formula  symmetry  method  volume [Å³/atom]
ordered RuGa0.5Al0.5  Fm-3m, #225  SCAN  13.1